DFT results

Li-Ba-Bi compound LiBaBi in P4/nmm; r2SCAN+rVV10; average volume per atom 32.2 Å³/atom
As1 Te1 Y2 in P6₃/mmc; r²SCAN; electrical resistivity at 300 K 27.6 micro-ohm cm
O7 P2 Sn1 in R3̄; G0W0@r2SCAN; calculated Eg,dir − Eg (G0W0, no excitonic effects) 0.31 eV
KLaWH₉ (potassium lanthanum tungsten hydride) in P6̄m2; r²SCAN; average volume per atom 11.8 Å³/atom
Ca₃Pb₄Ge (calcium lead germanide) in I4/mcm; r²SCAN; total magnetic moment per atom 0.00 Bohr magnetons per atom
As1 Br1 Ga2 Se1 in Pmn2₁; r²SCAN (remark: or more); effective hole mass mh* along the direction of largest mass 50 mₑ
NaTaSe₂ (sodium tantalum selenide) in P6₃/mmc, carriers: electrons; a thermal average over PBEsol's bands (fitted to HSE06's, with spin-orbit coupling); n-type conductivity effective mass from HSE06 bands 0.507 mₑ
Mg-Ni-Sn compound Mg₂NiSn in Fm3̄m; r2SCAN+rVV10; average volume per atom 17.7 Å³/atom
Li₂AlB₄ (lithium aluminum boride) in R3̄m; r2SCAN+rVV10; average volume per atom 10.3 Å³/atom
Bi₂O₃ (bismuth oxide) in C2/m; r²SCAN; signed distance to the hull of all other phases (positive above) 86 meV per atom
Li₂Se (lithium selenide) in Pnma; time-dependent r2SCAN; main peak position of the TDDFT energy-loss function 16.0 eV
ThWB₄ (thorium tungsten boride) in Cmmm; r²SCAN; maximum phonon frequency ω_max at the Gamma point (no NAC) 863 cm-1; lowest optical phonon frequency 125 cm-1; root mean square phonon frequency ω_rms 490 cm-1